graphite (carbon) [P6₃/mmc], biaxial ε_∥ = +3%, (0001) plane / r2SCAN+rVV10 (remark: doubtful) / lowest optical phonon frequency at Γ (imaginary shown as negative): 38.91 cm^-1
rock-salt strontium telluride [Fm3̄m], biaxial ε_∥ = -1.6%, (001) plane / GGA-PBEsol / V/N: 35 Å³ per atom